DFT results

At the r²SCAN level, tetragonal intermetallic YNi4Rh2 (I4/mmm) shows an enthalpy of formation of -0.24 eV per atom.
According to r²SCAN, TiPt5Ga (P4/mmm) has a σ_abs/V for a small spherical nanoparticle in water at λ = 400–700 nm of 6.8 μm²/μm³ and a σ_abs/V for a small spherical nanoparticle in water at λ = 700–1350 nm of 2.2 μm²/μm³.
At the r²SCAN level, orthorhombic calcium magnesium rhenium nitride Ca2MgReN4 (Pmn2_1) shows an E above hull of 46 meV per atom, an atomisation energy per atom of 4.97 eV per atom, a theoretical density of 4.67 g/cm³ and a formation enthalpy with spin-orbit coupling of -0.887 eV per atom.
At the r²SCAN level, monoclinic intermetallic MgZr3Ti (C2/m) shows a closest Zr–Zr contact distance of 2.99 angstrom, a NN Zr–Ti separation of 3.01 angstrom and a closest Mg–Mg contact distance of 3.07 angstrom.
According to r²SCAN+rVV10, orthorhombic YTeS (Immm) has an electric field gradient (EFG) Vzz at yttrium nuclei of -3.09 ×10²¹ V/m², an EFG asymmetry parameter η at the Y site of 0.17, an electric field gradient (EFG) Vzz at tellurium nuclei of 63.9 ×10²¹ V/m², an EFG asymmetry parameter η at the Te site of 0.22, an electric field gradient (EFG) Vzz at sulfur nuclei of 2.07 ×10²¹ V/m² and an EFG asymmetry parameter η at the S site of 0.75.
According to r²SCAN+U, triclinic SrV2(P2O7)2 (P-1) has a paramagnetic Curie temperature θp of 8.0 K.
According to r²SCAN, trigonal manganese nickel antimonide MnNiSb2 (P-3m1) has an absorptive part of the interband relative permittivity at 0.5 eV of 95, an absorptive part of the interband relative permittivity at 0.75 eV of 51, an absorptive part of the interband relative permittivity at 1 eV of 34, an absorptive part of the interband relative permittivity at 1.25 eV of 27, an absorptive part of the interband relative permittivity at 1.5 eV of 27 and an absorptive part of the interband relative permittivity at 2 eV of 20.
According to r²SCAN+rVV10, AcNpN2I (P21/m) has an avg. Bader vol. (Ac) of 25.7 Å3, an avg. Bader vol. (Np) of 21.2 Å3, an avg. Bader vol. (N) of 15.8 Å3 and an avg. Bader vol. (I) of 47.6 Å3.